{"formula": "tetragonal Mn5FeOsIr3", "sg": "I41md", "xc": "r2SCAN", "net magnetization [μB/atom]": 0.00}
{"formula": "cubic LuAuSn", "sg": "F-43m", "xc": "r2SCAN", "net magnetization [μB/atom]": 0.00}
{"formula": "orthorhombic CsSrBr3", "sg": "Cmcm", "xc": "r2SCAN", "net magnetization [μB/atom]": 0.00}
{"formula": "monoclinic CuMn2O4H", "sg": "C2/m", "xc": "r2SCAN", "net magnetization [μB/atom]": 0.00}
{"formula": "tetragonal ThSiAs", "sg": "P4/nmm", "xc": "r²SCAN+rVV10", "net magnetization [μB/atom]": 0.00}
{"formula": "monoclinic Ag3AuTe2", "sg": "P21", "xc": "r²SCAN+rVV10", "net magnetization [μB/atom]": 0.00}
{"formula": "orthorhombic Tl2SrSiS4", "sg": "Ama2", "xc": "PBE", "net magnetization [μB/atom]": 0.00}
{"formula": "tetragonal RbAuCl4", "sg": "I4/mcm", "xc": "r²SCAN+rVV10", "net magnetization [μB/atom]": 0.00}
{"formula": "FeSi-type RhGe", "xc": "r2SCAN", "net magnetization [μB/atom]": 0.00}
{"formula": "tetragonal SrPdSnGe2", "sg": "I4mm", "xc": "r2SCAN", "net magnetization [μB/atom]": 0.00}
{"formula": "hexagonal Mg2Ni3Sn", "sg": "P63/mmc", "xc": "r2SCAN", "net magnetization [μB/atom]": 0.00}
{"formula": "trigonal Sc3Al2N4", "sg": "P3m1", "xc": "r2SCAN", "net magnetization [μB/atom]": 0.00}
{"formula": "Er3Cu4Si4", "sg": "Immm", "xc": "PBE", "remark": "4f moments left out", "net magnetization [μB/atom]": 0.00}
{"formula": "Bi2SnTe4", "sg": "R-3m", "xc": "HSEsol", "net magnetization [μB/atom]": 0.00}
{"formula": "tetragonal AuGaSn", "sg": "P4/nmm", "xc": "r2SCAN", "net magnetization [μB/atom]": 0.00}
{"formula": "rhombohedral LiAl2NbO6", "sg": "R3", "xc": "r2SCAN", "net magnetization [μB/atom]": 0.00}